Calculated properties

crystal, symmetry, system, method, remark, surface energy [J/m²]
inverse spinel zinc orthostannate (110), "P4122, #91", -, r2SCAN+rVV10, -, 1.42
Ga3CuTa2 (11-20), "P63/mmc, #194", -, PBEsol, -, 1.81
AuGe15Te8Se8 (10-1), "P1, #1", -, r²SCAN, -, 0.22
Ge5TeSe4, C2/m, (001) surface, r2SCAN+rVV10, perhaps lowered by a distortion, 0.35
AlTa2C (10-11), "P63/mmc, #194", -, LDA, -, 2.80
NiMn3Zr2 (11-20), "R-3m, #166", -, r²SCAN, -, 1.96
ZnTiTa2O8, P2, (010) surface, r²SCAN, may be polar, 1.34
La2MgNi9, R3m, (0001) surface, r²SCAN, -, 1.48